Relaxed structures from a DFT study of Cu at the coincidence interface of Rh(111) with N-terminated WC-type TaN(0001)

They can include metastable forms and reference structures, such as a clean host or a free molecule. Learned potentials proposed many of the starting structures, and made any amorphous part.

A periodic cell (CuN52Rh95Ta39), relaxed in r2SCAN with the first 42 atoms held:
187
Lattice="10.7495 0 0 -5.3747 9.3093 0 -5.3747 3.1031 22.7178" pbc="T T T"
Ta 5.364 3.093 19.242
Ta -2.479 3.802 19.221
Ta 3.282 5.258 19.212
Ta -4.564 5.951 19.209
Ta -1.654 6.655 19.212
Ta 1.223 7.398 19.221
Ta -6.622 8.13 19.209
Ta -3.706 8.823 19.209
Ta -0.821 9.541 19.242
Ta -8.687 10.27 19.242
Ta -5.771 10.991 19.212
Ta -2.888 11.704 19.221
Ta 0.41 4.532 19.253
N -2.947 5.473 20.343
N 2.905 6.968 20.343
N -4.964 7.635 20.312
N -4.101 10.463 20.343
N -0.821 3.292 20.441
N 2.099 4.085 20.441
N -5.826 4.811 20.35
N -0.047 6.218 20.441
N -2.087 8.3 20.35
N 0.832 9.041 20.45
N -6.979 9.793 20.35
N -1.27 11.221 20.45
N -9.081 11.952 20.45
Rh 0.444 7.637 22.11
Rh -7.671 12.317 22.11
Rh -2.291 12.259 22.11
Rh 1.814 5.198 22.228
Rh -6.22 5.251 22.236
Rh -3.533 5.37 22.234
Rh -0.868 5.414 22.228
Rh -7.641 7.527 22.234
Rh -2.272 7.739 22.236
Rh -9.038 9.901 22.182
Rh -6.401 9.914 22.236
Rh -3.719 10.006 22.234
Rh -0.965 10.03 22.182
Rh -10.265 12.283 22.182
Rh -5.089 12.293 22.228
Rh -4.964 7.635 22.28
Rh 0.446 1.43 1.693
Rh 3.12 1.449 1.679
Rh 5.785 1.431 1.696
Rh 8.492 1.418 1.686
Rh -0.921 3.745 1.705
Rh 7.131 3.733 1.676
Rh 1.761 3.775 1.705
Rh 4.443 3.783 1.687
Rh -2.295 6.057 1.692
Rh 0.393 6.082 1.704
Rh 3.082 6.117 1.691
Rh 5.771 6.077 1.657
Rh -3.603 8.407 1.66
Rh -0.955 8.404 1.688
Rh 1.731 8.423 1.675
Rh 4.44 8.433 1.657
Rh -0.937 0.653 3.865
Rh 1.753 0.651 3.88
Rh 4.443 0.661 3.876
Rh 7.125 0.658 3.867
Rh -2.282 2.982 3.878
Rh 0.413 2.98 3.886
Rh 3.106 2.986 3.885
Rh 5.79 2.984 3.867
Rh -3.626 5.315 3.874
Rh -0.939 5.315 3.887
Rh 1.759 5.321 3.883
Rh 4.451 5.314 3.863
Rh -4.964 7.64 3.859
Rh -2.279 7.647 3.868
Rh 0.411 7.647 3.876
Rh 3.103 7.645 3.875
Rh -0.933 2.216 6.065
Rh 1.764 2.214 6.075
Rh 4.445 2.207 6.091
Rh 7.126 2.215 6.09
Rh -2.282 4.534 6.074
Rh 0.413 4.541 6.066
Rh 3.097 4.536 6.06
Rh 5.774 4.535 6.074
Rh -3.625 6.859 6.057
Rh -0.929 6.866 6.067
Rh 1.753 6.877 6.076
Rh 4.431 6.873 6.059
Rh -4.963 9.194 6.062
Rh -2.267 9.192 6.074
Rh 0.416 9.197 6.088
Rh 3.096 9.204 6.074
Rh 0.374 1.434 8.244
Rh -2.26 6.133 8.248
Rh 5.786 6.098 8.244
Rh -3.621 8.427 8.237
Rh 4.435 8.416 8.249
Rh 3.087 1.425 8.283
Rh 5.789 1.439 8.265
Rh 8.45 1.456 8.275
Rh 1.746 3.733 8.261
Rh 4.442 3.739 8.277
Rh -0.961 3.8 8.257
Rh 7.123 3.788 8.28
Rh 0.458 6.112 8.26
Rh 3.122 6.068 8.259
Rh -0.901 8.439 8.279
Rh 1.781 8.422 8.282
Rh 0.289 2.997 10.41
Rh 1.812 5.212 10.422
Rh 4.511 5.256 10.423
Rh -3.57 5.402 10.432
Rh -0.86 5.446 10.424
Cu 3.138 7.542 10.444
Rh -4.968 7.647 10.383
Rh -2.26 7.728 10.421
Rh -6.379 9.963 10.418
Rh -3.721 9.98 10.43
Rh 3.021 2.929 10.548
Rh 5.827 2.989 10.485
Rh -2.29 3.099 10.548
Rh 0.532 7.636 10.538
Rh -0.947 10.011 10.488
Rh 1.751 9.967 10.472
N 4.119 1.911 12.197
N 7.04 2.623 12.195
N -0.825 3.276 12.22
N 2.112 4.081 12.217
N -0.06 6.224 12.222
N 0.82 9.046 12.187
N 4.934 4.812 12.302
N -2.949 5.475 12.314
N 2.916 6.972 12.29
N -4.972 7.631 12.346
N -2.1 8.303 12.306
N -6.984 9.761 12.292
N -4.106 10.454 12.315
Ta 2.489 2.393 13.43
Ta 5.368 3.091 13.412
Ta -2.48 3.792 13.431
Ta 0.41 4.527 13.394
Ta 3.278 5.261 13.435
Ta -4.567 5.947 13.449
Ta -1.655 6.648 13.442
Ta 1.228 7.393 13.418
Ta -3.708 8.819 13.449
Ta -0.824 9.538 13.41
Ta 2.062 10.26 13.407
Ta -5.777 10.985 13.437
Ta -6.635 8.12 13.454
N -3.725 2.611 14.902
N -0.822 3.334 14.912
N 2.059 4.061 14.912
N 4.95 4.76 14.927
N -2.898 5.462 14.933
N -0.009 6.191 14.912
N 2.871 6.925 14.931
N -4.964 7.631 14.943
N -2.06 8.348 14.927
N 0.816 9.067 14.899
N -7.041 9.79 14.926
N -4.121 10.507 14.931
N -1.236 11.217 14.902
Ta 2.482 2.386 16.326
Ta 5.371 3.095 16.327
Ta -2.483 3.807 16.327
Ta 0.41 4.53 16.325
Ta 3.296 5.248 16.326
Ta -4.554 5.955 16.328
Ta -1.656 6.67 16.327
Ta 1.23 7.396 16.325
Ta -6.624 8.117 16.328
Ta -3.717 8.827 16.328
Ta -0.828 9.544 16.326
Ta 2.06 10.26 16.326
Ta -5.786 10.979 16.326
N -0.82 3.336 17.741
N 2.059 4.062 17.74
N 4.951 4.761 17.729
N -2.9 5.464 17.722
N -0.008 6.192 17.74
N 2.874 6.93 17.722
N -4.965 7.633 17.716
N -2.06 8.347 17.729
N -7.035 9.792 17.728
N -4.119 10.506 17.722
N -3.724 2.613 17.751
N 0.817 9.069 17.75
N -1.237 11.218 17.751

A periodic cell (CuN52Rh95Ta39), relaxed in r2SCAN with the first 42 atoms held:
187
Lattice="10.7495 0 0 -5.3747 9.3093 0 -5.3747 3.1031 22.7178" pbc="T T T"
Ta 5.364 3.093 19.242
Ta -2.479 3.802 19.221
Ta 3.282 5.258 19.212
Ta -4.564 5.951 19.209
Ta -1.654 6.655 19.212
Ta 1.223 7.398 19.221
Ta -6.622 8.13 19.209
Ta -3.706 8.823 19.209
Ta -0.821 9.541 19.242
Ta -8.687 10.27 19.242
Ta -5.771 10.991 19.212
Ta -2.888 11.704 19.221
Ta 0.41 4.532 19.253
N -2.947 5.473 20.343
N 2.905 6.968 20.343
N -4.964 7.635 20.312
N -4.101 10.463 20.343
N -0.821 3.292 20.441
N 2.099 4.085 20.441
N -5.826 4.811 20.35
N -0.047 6.218 20.441
N -2.087 8.3 20.35
N 0.832 9.041 20.45
N -6.979 9.793 20.35
N -1.27 11.221 20.45
N -9.081 11.952 20.45
Rh 0.444 7.637 22.11
Rh -7.671 12.317 22.11
Rh -2.291 12.259 22.11
Rh 1.814 5.198 22.228
Rh -6.22 5.251 22.236
Rh -3.533 5.37 22.234
Rh -0.868 5.414 22.228
Rh -7.641 7.527 22.234
Rh -2.272 7.739 22.236
Rh -9.038 9.901 22.182
Rh -6.401 9.914 22.236
Rh -3.719 10.006 22.234
Rh -0.965 10.03 22.182
Rh -10.265 12.283 22.182
Rh -5.089 12.293 22.228
Rh -4.964 7.635 22.28
Rh 0.446 1.426 1.697
Rh 3.117 1.445 1.672
Rh 5.783 1.43 1.692
Rh 8.485 1.415 1.693
Rh -0.924 3.747 1.71
Rh 7.128 3.732 1.674
Rh 1.758 3.775 1.704
Rh 4.441 3.781 1.685
Rh -2.297 6.054 1.69
Rh 0.391 6.079 1.705
Rh 3.08 6.114 1.691
Rh 5.768 6.073 1.657
Rh -3.605 8.403 1.654
Rh -0.956 8.4 1.687
Rh 1.729 8.421 1.674
Rh 4.437 8.43 1.656
Rh -0.941 0.648 3.863
Rh 1.754 0.648 3.87
Rh 4.438 0.657 3.867
Rh 7.118 0.651 3.87
Rh -2.288 2.977 3.877
Rh 0.41 2.975 3.885
Rh 3.103 2.977 3.878
Rh 5.785 2.978 3.869
Rh -3.629 5.311 3.872
Rh -0.943 5.315 3.889
Rh 1.757 5.315 3.887
Rh 4.448 5.308 3.865
Rh -4.966 7.637 3.857
Rh -2.281 7.644 3.865
Rh 0.405 7.644 3.877
Rh 3.099 7.639 3.873
Rh -4.958 9.194 6.049
Rh -0.938 2.208 6.067
Rh 1.759 2.204 6.07
Rh 4.439 2.192 6.097
Rh 7.121 2.202 6.09
Rh -2.284 4.524 6.069
Rh 0.403 4.535 6.062
Rh 3.09 4.532 6.063
Rh 5.772 4.525 6.072
Rh -3.623 6.854 6.054
Rh -0.937 6.866 6.076
Rh 1.739 6.875 6.075
Rh 4.431 6.868 6.054
Rh -2.273 9.183 6.072
Rh 0.404 9.191 6.091
Rh 3.092 9.201 6.069
Rh 0.371 1.422 8.242
Rh -2.268 6.119 8.239
Rh 3.119 6.058 8.244
Rh 5.789 6.086 8.236
Rh -3.62 8.419 8.232
Rh 4.439 8.409 8.237
Rh 3.084 1.413 8.283
Rh 5.779 1.428 8.271
Rh 8.436 1.442 8.276
Rh 1.741 3.717 8.253
Rh 4.438 3.721 8.281
Rh -0.967 3.792 8.254
Rh 7.117 3.775 8.278
Rh 0.448 6.096 8.255
Cu -0.899 8.424 8.292
Rh 1.771 8.406 8.282
Rh 0.284 2.988 10.407
Rh 1.812 5.209 10.409
Rh 4.497 5.256 10.416
Rh -3.57 5.39 10.43
Rh -0.878 5.434 10.403
Rh -4.963 7.637 10.383
Rh 3.145 7.551 10.433
Rh -2.258 7.72 10.408
Rh -6.383 9.942 10.418
Rh -3.708 9.965 10.426
Rh 3.014 2.925 10.544
Rh 5.825 2.987 10.492
Rh -2.294 3.081 10.542
Rh 0.517 7.6 10.546
Rh 1.729 9.926 10.48
Rh -0.958 10.014 10.506
N 4.126 1.907 12.196
N 7.035 2.626 12.197
N -0.826 3.28 12.215
N 2.114 4.083 12.218
N -0.058 6.229 12.217
N 0.822 9.054 12.193
N 4.935 4.821 12.3
N -2.948 5.475 12.311
N 2.914 6.968 12.314
N -4.963 7.634 12.347
N -2.093 8.312 12.297
N -6.977 9.779 12.3
N -4.102 10.458 12.311
Ta 2.492 2.397 13.428
Ta 5.368 3.097 13.413
Ta -2.477 3.796 13.429
Ta 0.412 4.532 13.391
Ta 3.28 5.258 13.441
Ta -1.654 6.656 13.437
Ta 1.218 7.4 13.427
Ta -3.701 8.824 13.447
Ta -0.822 9.542 13.415
Ta 2.065 10.266 13.412
Ta -5.768 10.992 13.439
Ta -4.561 5.948 13.451
Ta -6.624 8.132 13.451
N -3.724 2.613 14.903
N -0.82 3.338 14.91
N 2.06 4.063 14.912
N 4.954 4.761 14.926
N -2.897 5.465 14.931
N -0.008 6.195 14.91
N 2.872 6.93 14.932
N -4.963 7.635 14.941
N -2.059 8.351 14.927
N 0.818 9.07 14.902
N -7.036 9.793 14.927
N -4.117 10.51 14.931
N -1.235 11.22 14.903
Ta 2.483 2.388 16.326
Ta 5.372 3.097 16.327
Ta -2.482 3.809 16.326
Ta 0.411 4.532 16.325
Ta 3.298 5.251 16.327
Ta -4.553 5.957 16.328
Ta -1.655 6.672 16.326
Ta 1.231 7.398 16.326
Ta -6.622 8.118 16.328
Ta -3.716 8.829 16.328
Ta -0.827 9.546 16.328
Ta 2.062 10.262 16.327
Ta -5.784 10.981 16.326
N -0.819 3.338 17.74
N 2.059 4.064 17.74
N 4.951 4.763 17.729
N -2.899 5.465 17.722
N -0.008 6.193 17.74
N 2.875 6.931 17.722
N -4.964 7.635 17.715
N -2.059 8.348 17.728
N -7.034 9.793 17.729
N -4.117 10.508 17.722
N -3.723 2.615 17.751
N 0.818 9.07 17.751
N -1.237 11.22 17.751

A periodic cell (CuN52Rh95Ta39), relaxed in r2SCAN with the first 42 atoms held:
187
Lattice="10.7495 0 0 -5.3747 9.3093 0 -5.3747 3.1031 22.7178" pbc="T T T"
Ta 5.364 3.093 19.242
Ta -2.479 3.802 19.221
Ta 3.282 5.258 19.212
Ta -4.564 5.951 19.209
Ta -1.654 6.655 19.212
Ta 1.223 7.398 19.221
Ta -6.622 8.13 19.209
Ta -3.706 8.823 19.209
Ta -0.821 9.541 19.242
Ta -8.687 10.27 19.242
Ta -5.771 10.991 19.212
Ta -2.888 11.704 19.221
Ta 0.41 4.532 19.253
N -2.947 5.473 20.343
N 2.905 6.968 20.343
N -4.964 7.635 20.312
N -4.101 10.463 20.343
N -0.821 3.292 20.441
N 2.099 4.085 20.441
N -5.826 4.811 20.35
N -0.047 6.218 20.441
N -2.087 8.3 20.35
N 0.832 9.041 20.45
N -6.979 9.793 20.35
N -1.27 11.221 20.45
N -9.081 11.952 20.45
Rh 0.444 7.637 22.11
Rh -7.671 12.317 22.11
Rh -2.291 12.259 22.11
Rh 1.814 5.198 22.228
Rh -6.22 5.251 22.236
Rh -3.533 5.37 22.234
Rh -0.868 5.414 22.228
Rh -7.641 7.527 22.234
Rh -2.272 7.739 22.236
Rh -9.038 9.901 22.182
Rh -6.401 9.914 22.236
Rh -3.719 10.006 22.234
Rh -0.965 10.03 22.182
Rh -10.265 12.283 22.182
Rh -5.089 12.293 22.228
Rh -4.964 7.635 22.28
Rh 0.442 1.419 1.69
Rh 3.116 1.437 1.675
Rh 5.784 1.423 1.692
Rh 8.49 1.408 1.685
Rh -0.918 3.734 1.711
Rh 7.127 3.723 1.683
Rh 1.758 3.768 1.704
Rh 4.441 3.775 1.684
Rh -2.297 6.052 1.698
Rh 0.391 6.073 1.704
Rh 3.079 6.107 1.692
Rh 5.767 6.067 1.655
Rh -3.606 8.396 1.656
Rh -0.956 8.393 1.685
Rh 1.728 8.415 1.676
Rh 4.436 8.423 1.657
Rh -0.941 0.636 3.866
Rh 1.754 0.637 3.871
Rh 4.437 0.649 3.866
Rh 7.12 0.641 3.868
Rh -2.287 2.964 3.877
Rh 0.412 2.962 3.888
Rh 3.102 2.964 3.877
Rh 5.783 2.966 3.87
Rh -3.631 5.299 3.872
Rh -0.943 5.299 3.884
Rh 1.756 5.302 3.887
Rh 4.444 5.295 3.866
Rh -4.968 7.624 3.858
Rh -2.283 7.634 3.866
Rh 0.406 7.634 3.879
Rh 3.099 7.628 3.873
Rh -3.626 6.835 6.05
Rh -0.938 2.196 6.063
Rh 1.756 2.187 6.075
Rh 4.433 2.183 6.093
Rh 7.117 2.192 6.089
Rh -2.289 4.509 6.074
Rh 0.402 4.515 6.062
Rh 3.086 4.506 6.07
Rh 5.77 4.506 6.069
Rh -0.942 6.845 6.062
Rh 4.429 6.85 6.053
Rh 1.742 6.854 6.071
Rh -4.957 9.177 6.056
Rh -2.274 9.172 6.076
Rh 0.401 9.18 6.094
Rh 3.09 9.186 6.072
Rh 0.371 1.404 8.247
Rh 3.113 6.032 8.245
Rh -2.271 6.11 8.242
Rh 5.781 6.064 8.236
Rh -3.631 8.397 8.232
Rh 4.432 8.39 8.236
Cu 3.079 1.399 8.288
Rh 5.776 1.411 8.271
Rh 8.434 1.426 8.277
Rh 1.74 3.696 8.259
Rh 4.432 3.706 8.276
Rh -0.968 3.763 8.255
Rh 7.111 3.757 8.279
Rh 0.444 6.076 8.254
Rh -0.912 8.41 8.277
Rh 1.765 8.392 8.283
Rh 0.283 2.943 10.406
Rh 1.811 5.167 10.42
Rh 4.491 5.241 10.425
Rh -3.575 5.372 10.428
Rh -0.878 5.388 10.401
Rh 3.125 7.531 10.422
Rh -4.98 7.617 10.383
Rh -2.268 7.702 10.414
Rh -6.392 9.913 10.42
Rh -3.723 9.946 10.438
Rh 5.813 2.959 10.482
Rh -2.304 3.062 10.548
Rh 1.722 9.9 10.497
Rh -0.966 9.974 10.462
Rh 3.038 2.897 10.55
Rh 0.496 7.57 10.557
N 4.113 1.924 12.182
N 7.041 2.631 12.196
N -0.825 3.284 12.219
N 2.109 4.1 12.22
N -0.052 6.242 12.215
N 0.835 9.057 12.203
N 4.935 4.82 12.304
N -2.95 5.481 12.31
N 2.914 6.976 12.316
N -4.962 7.638 12.348
N -2.1 8.315 12.293
N -6.972 9.782 12.306
N -4.1 10.473 12.311
Ta 2.492 2.406 13.429
Ta 5.368 3.1 13.411
Ta -2.477 3.803 13.429
Ta 0.407 4.538 13.391
Ta 3.282 5.265 13.444
Ta -1.655 6.661 13.439
Ta 1.22 7.404 13.43
Ta -3.702 8.832 13.447
Ta -0.822 9.551 13.405
Ta 2.066 10.273 13.414
Ta -5.768 10.997 13.442
Ta -4.562 5.954 13.451
Ta -6.621 8.135 13.456
N -3.723 2.618 14.903
N -0.82 3.343 14.913
N 2.059 4.068 14.912
N 4.953 4.764 14.928
N -2.897 5.47 14.931
N -0.009 6.199 14.911
N 2.873 6.934 14.934
N -4.963 7.639 14.943
N -2.059 8.356 14.922
N 0.815 9.076 14.902
N -7.036 9.797 14.929
N -4.118 10.514 14.932
N -1.235 11.223 14.899
Ta 2.483 2.391 16.326
Ta 5.372 3.1 16.326
Ta -2.482 3.812 16.326
Ta 0.411 4.535 16.325
Ta 3.297 5.254 16.328
Ta -4.553 5.96 16.328
Ta -1.656 6.676 16.325
Ta 1.23 7.401 16.327
Ta -6.622 8.121 16.33
Ta -3.716 8.833 16.327
Ta -0.827 9.549 16.325
Ta 2.062 10.265 16.328
Ta -5.785 10.984 16.328
N -0.819 3.34 17.74
N 2.059 4.065 17.74
N 4.951 4.764 17.729
N -2.899 5.468 17.722
N -0.008 6.196 17.74
N 2.874 6.933 17.723
N -4.963 7.637 17.715
N -2.059 8.35 17.728
N -7.034 9.795 17.729
N -4.117 10.509 17.722
N -3.724 2.616 17.751
N 0.817 9.072 17.75
N -1.237 11.221 17.75

A periodic cell (CuN52Rh95Ta39), relaxed in r2SCAN with the first 42 atoms held:
187
Lattice="10.7495 0 0 -5.3747 9.3093 0 -5.3747 3.1031 22.7178" pbc="T T T"
Ta 5.364 3.093 19.242
Ta -2.479 3.802 19.221
Ta 3.282 5.258 19.212
Ta -4.564 5.951 19.209
Ta -1.654 6.655 19.212
Ta 1.223 7.398 19.221
Ta -6.622 8.13 19.209
Ta -3.706 8.823 19.209
Ta -0.821 9.541 19.242
Ta -8.687 10.27 19.242
Ta -5.771 10.991 19.212
Ta -2.888 11.704 19.221
Ta 0.41 4.532 19.253
N -2.947 5.473 20.343
N 2.905 6.968 20.343
N -4.964 7.635 20.312
N -4.101 10.463 20.343
N -0.821 3.292 20.441
N 2.099 4.085 20.441
N -5.826 4.811 20.35
N -0.047 6.218 20.441
N -2.087 8.3 20.35
N 0.832 9.041 20.45
N -6.979 9.793 20.35
N -1.27 11.221 20.45
N -9.081 11.952 20.45
Rh 0.444 7.637 22.11
Rh -7.671 12.317 22.11
Rh -2.291 12.259 22.11
Rh 1.814 5.198 22.228
Rh -6.22 5.251 22.236
Rh -3.533 5.37 22.234
Rh -0.868 5.414 22.228
Rh -7.641 7.527 22.234
Rh -2.272 7.739 22.236
Rh -9.038 9.901 22.182
Rh -6.401 9.914 22.236
Rh -3.719 10.006 22.234
Rh -0.965 10.03 22.182
Rh -10.265 12.283 22.182
Rh -5.089 12.293 22.228
Rh -4.964 7.635 22.28
Rh 0.444 1.426 1.692
Rh 3.118 1.442 1.677
Rh 5.784 1.428 1.699
Rh 8.49 1.414 1.687
Rh -0.922 3.742 1.706
Rh 7.13 3.73 1.678
Rh 1.759 3.772 1.705
Rh 4.443 3.778 1.688
Rh -2.296 6.054 1.692
Rh 0.392 6.078 1.705
Rh 3.081 6.112 1.692
Rh 5.769 6.072 1.657
Rh -3.604 8.402 1.657
Rh -0.955 8.4 1.688
Rh 1.73 8.421 1.678
Rh 4.439 8.428 1.657
Rh -0.938 0.645 3.865
Rh 1.754 0.646 3.873
Rh 7.126 0.649 3.876
Rh 4.438 0.655 3.877
Rh -2.285 2.974 3.878
Rh 0.411 2.972 3.886
Rh 3.104 2.976 3.878
Rh 5.787 2.98 3.877
Rh -3.628 5.309 3.873
Rh -0.942 5.308 3.886
Rh 1.758 5.312 3.886
Rh 4.448 5.307 3.866
Rh -4.965 7.634 3.861
Rh -2.282 7.64 3.866
Rh 0.409 7.642 3.878
Rh 3.102 7.638 3.872
Rh -0.934 2.206 6.066
Rh 1.761 2.202 6.074
Rh 4.44 2.199 6.093
Rh 7.122 2.205 6.094
Rh -2.286 4.523 6.074
Rh 0.408 4.53 6.065
Rh 3.093 4.531 6.066
Rh 5.773 4.528 6.074
Rh -3.628 6.851 6.06
Rh -0.935 6.856 6.066
Rh 1.748 6.867 6.073
Rh 4.436 6.867 6.06
Rh -4.957 9.185 6.06
Rh -2.272 9.179 6.074
Rh 0.411 9.189 6.093
Rh 3.098 9.195 6.073
Rh 0.37 1.415 8.249
Rh -2.271 6.122 8.249
Rh 3.125 6.058 8.248
Rh 3.081 1.409 8.282
Rh 5.783 1.428 8.271
Rh 8.443 1.442 8.274
Rh 1.741 3.713 8.255
Rh 4.441 3.725 8.274
Rh -0.967 3.785 8.255
Rh 7.117 3.778 8.281
Rh 0.45 6.095 8.255
Rh 5.782 6.089 8.252
Rh -3.628 8.405 8.252
Rh -0.91 8.427 8.275
Rh 1.775 8.407 8.28
Rh 4.445 8.407 8.252
Rh 0.276 2.98 10.413
Rh 1.817 5.192 10.411
Rh 4.478 5.241 10.419
Rh -3.574 5.388 10.435
Rh -0.87 5.42 10.413
Cu -4.968 7.635 10.424
Rh 3.141 7.551 10.435
Rh -2.244 7.701 10.419
Rh -6.388 9.96 10.419
Rh -3.72 9.963 10.435
Rh 3.014 2.91 10.541
Rh 5.827 2.985 10.488
Rh -2.301 3.084 10.541
Rh 0.508 7.598 10.54
Rh 1.732 9.918 10.488
Rh -0.965 9.998 10.488
N 4.12 1.912 12.197
N 7.036 2.628 12.197
N -0.821 3.281 12.222
N 2.109 4.091 12.222
N -0.057 6.223 12.221
N 0.824 9.055 12.197
N 4.936 4.813 12.296
N -2.949 5.474 12.312
N 2.906 6.969 12.312
N -4.964 7.635 12.329
N -2.096 8.31 12.296
N -6.984 9.782 12.297
N -4.101 10.462 12.312
Ta 2.49 2.4 13.43
Ta 5.367 3.097 13.412
Ta -2.477 3.797 13.43
Ta 0.41 4.532 13.397
Ta 3.284 5.26 13.438
Ta -4.566 5.958 13.444
Ta -1.658 6.657 13.438
Ta 1.217 7.4 13.43
Ta -6.617 8.128 13.444
Ta -3.711 8.82 13.443
Ta -0.825 9.543 13.412
Ta 2.063 10.266 13.412
Ta -5.77 10.988 13.438
N -3.724 2.615 14.902
N -0.821 3.338 14.912
N 2.06 4.064 14.913
N 4.953 4.764 14.925
N -2.898 5.466 14.931
N -0.009 6.196 14.912
N 2.873 6.93 14.931
N -4.965 7.635 14.941
N -2.062 8.351 14.925
N 0.816 9.071 14.902
N -7.036 9.791 14.925
N -4.119 10.509 14.931
N -1.237 11.22 14.902
Ta 2.483 2.388 16.326
Ta 5.372 3.098 16.327
Ta -2.483 3.809 16.326
Ta 0.41 4.532 16.326
Ta 3.297 5.252 16.326
Ta -4.553 5.957 16.327
Ta -1.657 6.672 16.326
Ta 1.231 7.399 16.326
Ta -6.623 8.118 16.327
Ta -3.717 8.83 16.327
Ta -0.828 9.546 16.326
Ta 2.062 10.262 16.327
Ta -5.785 10.981 16.326
N -0.82 3.338 17.74
N 2.06 4.064 17.74
N 4.951 4.763 17.728
N -2.9 5.466 17.722
N -0.008 6.194 17.74
N 2.874 6.931 17.722
N -4.964 7.635 17.715
N -2.06 8.348 17.728
N -7.034 9.793 17.728
N -4.118 10.508 17.722
N -3.724 2.615 17.751
N 0.817 9.07 17.75
N -1.237 11.22 17.75
